{"compound": "Sc5NiGa2", "space_group": "#55", "method": "r²SCAN", "EFG tensor eigenvalue Vzz for Ni [×10²¹ V/m²]": -3.58, "(Vxx − Vyy)/Vzz at the Ni site": 0.56, "magnitude of CQ(Ni) [MHz]": 14.0, "highest Ni NQR frequency [MHz]": 7.37, "EFG tensor eigenvalue Vzz for Ga [×10²¹ V/m²]": 7.31, "(Vxx − Vyy)/Vzz at the Ga site": 0.07}
{"compound": "Sr5Mg4Al", "space_group": "P4/mmm", "method": "r²SCAN", "EFG tensor eigenvalue Vzz for Al [×10²¹ V/m²]": -0.73, "(Vxx − Vyy)/Vzz at the Al site": 0.00, "magnitude of CQ(Al) [MHz]": 2.59, "highest Al NQR frequency [MHz]": 0.776}
{"compound": "Co7NiSi16", "space_group": "#225", "method": "r²SCAN", "EFG tensor eigenvalue Vzz for Ni [×10²¹ V/m²]": 0.00}
{"compound": "TlBa2MnCl8", "space_group": "#2", "method": "r2SCAN+U+rVV10", "EFG tensor eigenvalue Vzz for Tl [×10²¹ V/m²]": -19.7, "(Vxx − Vyy)/Vzz at the Tl site": 0.52, "EFG tensor eigenvalue Vzz for Ba [×10²¹ V/m²]": -6.61, "(Vxx − Vyy)/Vzz at the Ba site": 0.84, "magnitude of CQ(Ba) [MHz]": 37.7, "highest Ba NQR frequency [MHz]": 20.9}